Calculations on the B1 RbBr(001) surface (film 10.2 angstroms in thickness) with SCAN yield an electron affinity χ of 1.1 eV.
Calculations on orthorhombic ordered W0.5Mo0.5 in Cmmm with rVV10 yield a near-Fermi-level density of states (DOS, window half-width ≈ 0.2 eV) of 0.530 states/eV per atom and an average Fermi velocity of 7.588 10⁵ m/s.
Calculations on a neutral Mg-on-Si antisite defect (Mg_Si) in orthorhombic Ca1 Mg1 Si1 in Pnma (24-atom simulation cell, with respect to the elemental phases) with r²SCAN (remark: doubtful: it includes the strain energy of another functional's geometry) yield an E_f of 2.7 eV.
Calculations on the (110) surface of ZrPtSi in F-43m (8.6 Å film) with GGA-PBEsol yield a mean nearest-neighbour (NN) spacing of 2.527 Å, a slab thickness d between the centres of the outermost atoms of 6.579 Å and a shortest interatomic distance d_min of 2.431 Å.